DFT results

Compound, Symmetry, Method, Result
Pu2SOH2, P-4m2, HSE, largest local spin magnetic moment μ_spin 4.492 μB
SnGe2SiS8, P-4, MACE-MPA-0 (machine-learned potential), Voigt–Reuss–Hill shear modulus 14.13 GPa; Hill-averaged Young's modulus 34.84 GPa; elastic constant C11 39.09 GPa; elastic constant C12 1.89 GPa; elastic constant C13 20.52 GPa; elastic constant C33 42.89 GPa